Task: estimate the r2SCAN+rVV10 result for an isolated slab with 8 metal-atom layers built from bulk ferroelectric Pca21 HfO₂ in the (101) orientation (polar axis c, with 1 × (O²⁻ added on the positive face and O²⁻ taken off on the negative face) per 36 Å² cell) (remark: not checked against measurements).
Answer: ⟨q_Bader⟩ of cations in cation layer 7 (numbered from the surface that P points to) 2.64 e and ⟨q_Bader⟩ of cations in cation layer 8 (numbered from the surface that P points to) 2.57 e